Simulation summary

Hf₂Rh₃Sc (space group P4/mmm) by DFT (r2SCAN) → states at the Fermi level per eV per atom of its element (Sc 3d) 0.54, states at the Fermi level per eV per atom of its element (Hf 5d) 0.77, states at the Fermi level per eV per atom of its element (Rh 4d) 0.66
As₄InPd₃Sr₂ (space group P4̄m2) by DFT (r2SCAN) → mean Bader charge (Sr) 1.44 e, mean Bader charge (Pd) -0.44 e, mean Bader charge (In) 0.60 e, mean Bader charge (As) -0.54 e
WAl (space group P4/nmm) by DFT (r2SCAN) → electrons per atom (filled shells, W 5d) 5.1, band centre from the Fermi level (filled shells, W 5d) -2.41 eV, electrons per atom (filled shells, Al 3p) 2.2, band centre from the Fermi level (filled shells, Al 3p) -3.66 eV
Au₃SiSr (space group I4mm) by DFT (r2SCAN) → mean Bader charge (Sr) 1.49 e, mean Bader charge (Au) -0.78 e, mean Bader charge (Si) 0.85 e
AlMg₂P₂Ru₅ (space group P4/mbm) by DFT (r2SCAN) → interband ε2 (3 eV) 9.2, interband ε2 (5 eV) 7.1
IrLa₂Pd (space group Amm2), Ir-193 Moessbauer spectrometry by DFT (r2SCAN) → isomer shift against Ir metal (Ir) 2.42 mm/s
NbRhV₂ (space group P4₂/mmc) by DFT (r2SCAN) → quadrupole coupling size (V) 1.39 MHz, highest NQR line (V) 0.295 MHz, field gradient Vzz (Rh) 0.65 ×10²¹ V/m², field gradient's asymmetry (Rh) 0.38
AuCuSc₂ (space group P4/mmm) by DFT (r2SCAN) → colour CIELAB (L*) 67, colour CIELAB (a*) 11, colour CIELAB (b*) 12, colour CIELAB (C*) 16
Al₂SnZn₂ (space group I4/mmm) by DFT (r2SCAN) → volume 18.5 Å³/atom
O₆Pb₂TeTl₂ (space group C2/m) by DFT (r2SCAN) → distance to the next valence band 0.12 eV
Co₂GeNi (space group I4/mmm) by DFT (r2SCAN) → calculated band gap 0.00 eV
Ga₃Mn₂Ti (space group Cmmm) by DFT (r2SCAN) → log moment slope with log volume 0.80, hydrostatic bulk modulus 99.4 GPa
FeSiY₂ (space group Amm2) by DFT (r2SCAN) → nearest neighbours (Fe–Si) 2.46 Å, nearest neighbours (Y–Si) 2.98 Å, nearest neighbours (Y–Fe) 2.99 Å
Cl₅CoPbRb (space group C2/c) by r2SCAN+U+rVV10 → mean spins with what they induce (Co) 3 μB
P₅Re₂ (space group P1̄) by DFT (r2SCAN) → electron density of states mass 3.7 m_e, effective density of conduction states at 300 K 1.8e+20 per cm³, distance to the next conduction band 0.13 eV, hole mass 0.89 m_e, hole density of states mass 0.86 m_e, effective density of valence states at 300 K 2e+19 per cm³
K6Fe3Br14 (space group P1) by r2SCAN+U+rVV10 → electron density of states mass 10 m_e, effective density of conduction states at 300 K 8.2e+20 per cm³, distance to the next conduction band of its spin 0.02 eV, distance to the conduction bottom of the other spin 2.05 eV, hole mass 16 m_e, hole density of states mass 6.3 m_e
Ir₂SnTe₆ (space group C2/m), Sn-119 Moessbauer spectrometry by r2SCAN+rVV10 → isomer shift against CaSnO3 or SnO2 (Sn) 2.74 mm/s, quadrupole splitting (Sn) 0.87 mm/s, field gradient Vzz (Sn) -10.3 ×10²¹ V/m², field gradient's asymmetry (Sn) 0.35
CH₃N₂ORb (space group Pbca) by hybrid DFT (HSE06) → calculated least direct gap 5.95 eV, calculated band gap with spin-orbit coupling 5.95 eV
Bi₂FeO₆Ti (space group Pm) by r2SCAN+U → largest spin moment within a sphere 3.27 μB
CaMg₁₁Rh (space group C2/m) by DFT (r2SCAN) → electrons outside the atoms per formula unit 3.64
RhPdGa2 (space group P4/mmm) by DFT (r2SCAN) → nearest neighbours (Pd–Ga) 2.65 Å, nearest neighbours (Rh–Ga) 2.65 Å
ClO₃PuRb (space group P2₁/m) by r2SCAN shifted to the HSE06 gap → onset of direct absorption at 1 per μm 2.81 eV, calculated onset above band gap 0.00 eV, onset of direct absorption at 10 per μm 2.96 eV, direct absorption at 589 nm 0.00 per μm, efficiency of an ideal solar cell 0.5 μm thick by direct absorption 6.9 %
cotunnite (plumbous chloride) (space group Pnma) by r2SCAN+rVV10 shifted to the HSE06 gap → refractive index at 589 nm (along a) 2.24, refractive index at 589 nm (along b) 2.27, refractive index at 589 nm (along c) 2.25; vs measured: refractive index = 2.217 (cotunnite, at 589 nm, natural mineral), refractive index = 2.217 (cotunnite, at 589 nm)
Fe₃Ni₁₂Ti (space group P4/mmm) by DFT (r2SCAN) → plasma frequency 3.71 eV, rms Fermi velocity 3.08 ×10⁵ m/s, resistivity times mean free path 15.4 ×10⁻¹⁶ Ω m², lowest plasma frequency 2.66 eV, highest plasma frequency 4.14 eV, resistivity times mean free path along best axis 12.8 ×10⁻¹⁶ Ω m²